First-principles data

compound & symmetry & system & observed & method & result \\
\hline
V2TiO5 & Cmcm & - & V2TiO5 (berdesinskiite, C2/c): density 4.536 g/cm³ (from X-ray cell) & r2SCAN & ρ 4.202 g/cm³; mean distance to the closest neighbouring atom 1.917 Å; unit cell dimension a 3.724 Å; unit-cell parameter b 9.958 Å; c-axis length 9.793 Å; avg. NN distance at the V site (6 neighbors) 2.012 Å \\
LiScNiSi & F-43m & -1.2% biaxial strain in the (001) plane & - & HSE06 & ρ 4.467 g/cm³; mean distance to the closest neighbouring atom 2.558 Å; shortest bond length from Si to its first coordination sphere 2.558 Å; longest Si bond length in the first coordination shell 2.558 Å; (001) out-of-plane strain 0.928 % \\
NbW2Mo9 & Immm & - & - & r2SCAN & ρ 11.56 g/cm³; mean distance to the closest neighbouring atom 2.722 Å; unit cell dimension a 4.478 Å; unit-cell parameter b 8.947 Å; c-axis length 9.498 Å; average distance between Nb and its 8 nearest neighbours 2.756 Å \\
Ca3MgRh4N4 & I-42m & - & - & r2SCAN & ρ 5.557 g/cm³; mean distance to the closest neighbouring atom 2.065 Å; unit cell dimension a 5.287 Å; c-axis length 13.09 Å; average distance between Ca and its 4 nearest neighbours 2.534 Å; average distance between Mg and its 4 nearest neighbours 2.343 Å \\
W3Zn2CdIn6 & Fmmm & - & - & r2SCAN & ρ 11.16 g/cm³; mean distance to the closest neighbouring atom 2.835 Å; unit cell dimension a 5.745 Å; unit-cell parameter b 8.938 Å; c-axis length 17.20 Å; avg. NN distance at the In site (12 neighbors) 2.969 Å \\
AlBAsSb & R3m & pressure: 4 GPa & - & r2SCAN & ρ 5.311 g/cm³; mean distance to the closest neighbouring atom 2.211 Å; shortest bond length from Sb to its first coordination sphere 2.324 Å; longest Sb bond length in the first coordination shell 3.137 Å; volume strain εV -13.82 % \\
Ru5PtAl6 & C2/m & - & - & r2SCAN & ρ 8.944 g/cm³; mean distance to the closest neighbouring atom 2.566 Å; unit cell dimension a 8.452 Å; unit-cell parameter b 5.974 Å; c-axis length 6.687 Å; conventional unit cell angle β 108.5 deg \\
KAl2NbO6 & C2/m & - & - & r2SCAN & ρ 4.012 g/cm³; mean distance to the closest neighbouring atom 1.933 Å; unit cell dimension a 13.98 Å; unit-cell parameter b 5.197 Å; c-axis length 7.144 Å; conventional unit cell angle β 115.9 deg \\
TaVPt2Al2 & P-4m2 & - & - & HSE06 & ρ 10.75 g/cm³; mean distance to the closest neighbouring atom 2.561 Å; average distance between Ta and its 4 nearest neighbours 2.593 Å; average distance between V and its 4 nearest neighbours 2.546 Å \\
CsNaHgSe2 & I-4m2 & - & - & HSE06 & ρ 5.456 g/cm³; mean distance to the closest neighbouring atom 3.004 Å; unit cell dimension a 4.581 Å; c-axis length 14.92 Å; avg. NN distance at the Se site (4 neighbors) 2.783 Å \\
Ca4SSe2Te & P-4m2 & - & - & r2SCAN & ρ 2.982 g/cm³; mean distance to the closest neighbouring atom 2.832 Å; unit cell dimension a 5.149 Å; c-axis length 10.04 Å; avg. NN distance at the Ca site (4 neighbors) 2.875 Å \\
W3Te4 & P6_3/m & - & - & r2SCAN & ρ 10.29 g/cm³; mean distance to the closest neighbouring atom 2.736 Å; unit cell dimension a 10.59 Å; c-axis length 3.531 Å; avg. NN distance at the W site (8 neighbors) 2.815 Å \\
LuAlNb2O8 & Cm & - & - & r2SCAN & ρ 5.354 g/cm³; mean distance to the closest neighbouring atom 1.911 Å; unit cell dimension a 12.73 Å; unit-cell parameter b 3.864 Å; c-axis length 6.792 Å; conventional unit cell angle β 106.7 deg \\
BeAu2I3Br & Cm & - & - & PBEsol & ρ 6.491 g/cm³; mean distance to the closest neighbouring atom 2.411 Å; unit cell dimension a 9.074 Å; unit-cell parameter b 8.241 Å; c-axis length 7.425 Å; conventional unit cell angle β 127.3 deg \\
BeHg5Se4Te2 & P3m1 & - & - & r2SCAN & ρ 7.435 g/cm³; mean distance to the closest neighbouring atom 2.614 Å; unit cell dimension a 4.335 Å; c-axis length 21.72 Å; avg. NN distance at the Be site (4 neighbors) 2.530 Å \\
Cs3LaSc2S6 & Cm & - & - & r2SCAN & ρ 4.017 g/cm³; mean distance to the closest neighbouring atom 2.848 Å; unit cell dimension a 6.966 Å; unit-cell parameter b 12.06 Å; c-axis length 8.398 Å; conventional unit cell angle β 106.1 deg \\